compound & case & theory & remark & result \\
\hline
bare Ru(0001) & reaction Ru(tmm)(CO)3 → Ru(tmm)(CO)2* + CO* (Ru(tmm)(CO)3 = tricarbonyl(trimethylenemethane)ruthenium) at a full inhibitor layer of hexanethiol (bound by HexSH → C6H13S* + ½ H2; 5.7 per nm²), less one molecule per cell,, 1.57 nm² cell & r²SCAN+rVV10 & the inhibitors move aside, over an unknown barrier & Bader charge of the reacting C atom at the transition state 0.58 e \\
bare Cu(111) & reaction Hf(NMe2)4 → C8H23HfN4* + H* (by C-H scission; Hf(NMe2)4 = tetrakis(dimethylamido)hafnium) at a full inhibitor layer of iodoethane (bound by EtI → C2H5* + I*; 2.7 per nm²), less one molecule per cell,, 1.48 nm² cell & r²SCAN+rVV10 & an unconfirmed saddle & Bader charge of the reacting C atom at the transition state 0.55 e; Bader charge of the reacting H atom at the transition state -0.23 e \\